Computed values

[TeO2(H3SiO4)(OH)3]²⁻(aq), octahedral, singlet, ligand bound by 1 O, protonated at O ×3; ligand, in any protonation state: silicate by B3LYP-D4/C-PCM with 12 explicit outer waters → avg. d(Te–O_ligand) 2.041 Å, average Te=O bond length 1.899 Å, mean Te–O(hydroxo) distance 2.008 Å, number of solute–outer water hydrogen bonds with the solute as donor 4, H-bond count with outer waters (solute as acceptor) 9
tellurium-doped InSb (F-43m) with a dopant concentration of 9.0×10²⁰ atoms/cm³ (6.25% of the antimony replaced), periodic array of neutral dopants, at the undoped r2SCAN+rVV10 lattice, no spin-orbit coupling by HSE06 on r²SCAN geometries (remark: not checked against measurements) → rms electron–defect scattering matrix element of the dopant multiplied by supercell volume Ω, for q = 0.96 Å⁻¹ at 0.72 eV from the conduction band edge 41 eV Å³
Si36F8O68 model of FSG (SiOF) containing 7 atom % F, reaction Si-F + H2S → Si-SH + HF of one molecule with one Si-F bond, at one 1.58 Å bond picked as typical, with the attacked Si bonded to F at 1.58, O at 1.61, O at 1.61 and O at 1.61 Å, and the leaving F to 1 Si by r²SCAN+rVV10 (remark: barely checked against measurements; the glass is a bond-switching model; probably about 0.2 eV too low, to judge by coupled cluster on molecules) → reaction barrier measured from the free molecule and the empty glass 1.76 eV, transition-state energy above the molecule's lowest state beside the bond 1.02 eV
Si0.5Ge0.5(100)-(2×1), with one H on each dimer atom, reaction Si-H* + InMe3 → Si-InMe2* + CH4 (ligand exchange on a hydrogen-ended surface), 1.22 nm² cell by transition-state theory on RPBE//r²SCAN+rVV10 (remark: not checked against measurements; one random arrangement of the alloy) → lg(r/s⁻¹) per free surface site, gas → TS, 1 Torr, 100 °C -21.5, lg(r/s⁻¹) per free surface site, gas → TS, 1 Torr, 200 °C -17.0, lg(r/s⁻¹) per free surface site, gas → TS, 1 Torr, 300 °C -14.0, lg(r/s⁻¹) per free surface site, gas → TS, 1 Torr, 400 °C -11.9
methylated silica glass (SiCOH) with equal numbers of methyl groups and Si atoms (simulation cell Si22C22O33H66), reaction Si-CH3 + CH3OH → Si-OCH3 + CH4 of one molecule with one Si-CH3 bond, at one 1.84 Å bond picked for a low transition state, with the attacked Si bonded to 3 O and 1 C, and the leaving C to 3 H and 1 Si at angles of 111°, 111° and 112° to the bond by transition-state theory on r²SCAN+rVV10 (remark: not checked against measurements; the glass is a bond-switching model; may be several orders of magnitude too high; no tunnelling or back reaction) → log10 of the rate constant in s⁻¹ from the pre-reaction complex at 25 °C -20.7, log10 of the reaction rate per bond in s⁻¹ at 25 °C, in equilibrium with the gas at 1 bar -20.7
Ia-3 In2O3 with 4.8×10²⁰ Y atoms/cm³ occupying 1.56% of the In positions, periodic array of neutral dopants, site beside 6 O, at the undoped r2SCAN lattice, site symmetry 2, no spin-orbit coupling by DFT-r2SCAN (remark: not checked against measurements; another form is close in energy, and other methods may prefer it) → zone-folding-corrected conduction-band group velocity relative to the undoped band's, at the Fermi level that one electron per dopant would give 0.99, spectral weight of the unfolded conduction band at the level corresponding to one electron per dopant 98 %, proportion of conduction-band wavefunction weight on Y sites at EF assuming one electron per dopant 0.3 %, site-projected conduction-band weight (replaced atom, before doping, at the level reached with one electron per dopant) 0.9 %
Si2H6* → 2 SiH3* reaction on the mixed nickel/silicon-terminated NiSi(111) carrying 8.6 CO nm⁻², 1.16 nm² cell by harmonic transition-state theory on RPBE//rev-vdW-DF2 (remark: the saddle has no imaginary mode on a rigid slab; the surface itself rearranges; the layer rearranges into a higher form than its reference, and a lower one may exist; DFT didn't follow the whole path) → log10(reaction probability per collision from the gas) at 300 °C, site blocking by the layer ignored -35.7
elementary step CH3CH2CH3* + * → CH3CHCH3* + H* on W(110) by rev-vdW-DF2 → stretched C-H bond length in the TS geometry (bond breaking) 1.57 Å, magnitude of the imaginary frequency at the transition state in the rigid-slab approximation 934 cm^-1, total net Bader charge of the adsorbed species in the TS geometry -0.37 e, ZPE correction to the forward barrier -0.16 eV
amorphous Ga-Zn-O with Ga:Zn = 1:1, O atom (neighbours Ga at 1.81 Å (which has 4 O), Zn at 1.92 Å (4 O), Zn at 2.01 Å (4 O); 3.58 Å from the defect) at an O vacancy holding one H (charge -1; as H on metal; the missing O was bonded to 2 Ga and 2 Zn; nearest metals Ga at 1.7 Å, Zn at 2.1 Å, Ga at 2.3 Å, Zn at 2.4 Å and Zn at 2.8 Å) by DFT-r2SCAN (remark: not checked against measurements; a learned potential made the glass; it may ionize in a larger cell; metals trap two of the electrons; without the cell's charged background, about 0.2 eV higher per unit of positive charge; with the core hole its sign may differ) → initial-state chemical shift of the O 1s binding energy from its mean in the defect-free film -0.45 eV, defect-induced initial-state shift in the O 1s binding energy of the same atom -0.72 eV
elemental silver in #225, in tension along [100], other stresses relaxed by DFT-r2SCAN (remark: not checked against measurements; approximate; only a few wavevectors were tested) → true stress at the onset of the first instability (elastic) 5.77 GPa, critical engineering tensile strain εc for the first lattice instability 10.2 %
Si on Hf's site near the interface of HfO2 on Si(001), 3.5 Å into the amorphous HfO2 from interface 1, the upper (001) face of Si against HfO2, at a site bonded to 8 O by HISS (remark: one site in one model; shallow levels aren't counted) → defect charge stable across the Si bandgap 0.00 e
gas-phase ion-pair formation e⁻ + PtHMe(cod) → PtMe(cod)⁺ + H⁻ + e⁻, cod: 1,5-cyclooctadiene by B2GP-PLYP-D3(BJ)//ωB97X-D3(BJ) (remark: not checked against measurements) → thermochemical threshold Eth(0 K) 8.79 eV
SiO2/Si0.5Ge0.5(001) strained to Si, Si dangling bond (backed by two Si and one Ge, a centre of the Pb family) with N in place of the Si near the interface, 0.9 Å into the Si0.5Ge0.5 from interface 1 by TASK (remark: one site in one model; shallow levels aren't counted) → charge state stable throughout the band gap of Si0.5Ge0.5 0.00 e
clean β2(2×4) reconstruction of InAs(001), reaction Ga(C2H5)3(g) → Ga(C2H5)2* + C2H5* (dissociative adsorption) at the two atoms of one dimer (bare As and bare As), the dimer is a top one, 2.96 nm² cell by r²SCAN+rVV10 (remark: this method missed its lab check on barriers) → activation energy from the adsorbed state 1.14 eV, TS energy vs. separated reactants 0.12 eV, reverse reaction barrier 1.87 eV, ΔE‡_overall, largest rise from any state to a subsequent one 1.14 eV
interstitial H near the interface of orthorhombic Hf0.5Zr0.5O2(100) on amorphous Al2O3, 1.4 Å into the orthorhombic Hf0.5Zr0.5O2 from interface 1, bonded to 1 O + 1 Zr at charge +1, bonded to 2 Hf + 1 Zr at charge -2 by HISS (remark: one site in one model; a metastable level in HSE06; the H stays a proton, with its electrons on the stack's own atoms; the same calculation in HSE06 missed its lab check) → Fermi energy, from the orthorhombic Hf0.5Zr0.5O2 VBM, at which charge states +1 and 0 are equally stable 6.15 eV, Fermi energy, from the orthorhombic Hf0.5Zr0.5O2 VBM, at which charge states 0 and -1 are equally stable 3.22 eV
C in Fd-3m, Ge on C's site next to interstitial C, charge +1, spin 1/2, about C1 symmetry, nucleus: C with 3 C at 1.30 to 1.39 Å, part of the defect, 1.3 Å from the atom with the most spin by DFT-HSE06 → isotropic HFCC for ¹³C -6.83 MHz, axial component b of the carbon-13 hyperfine tensor (A∥ = a + 2b) 13.0 MHz, Voronoi atomic spin population ρ 0.110 electrons, PAW-sphere s spin population of the atom 0.001 electrons, site-projected net spin of p character (PAW sphere) 0.062 electrons